Computed values

crystal; system; functional; remark; d(Co–N) at the transition state for the bond being cleaved [Å]; magnitude of the imaginary frequency at the transition state in the rigid-slab approximation [cm^-1]; net adsorbate charge at the transition state from Bader analysis [e]; ΔZPE‡ (forward) [eV]
the reaction Co(iPr-dad)2* → Co(iPr-dad)* + iPr-dad* on Si-terminated CoSi2(111); iPr-dad: 1,4-diisopropyl-1,4-diazabutadiene; rev-vdW-DF2; DFT didn't follow the whole path; 2.94; 70; 0.35; -0.07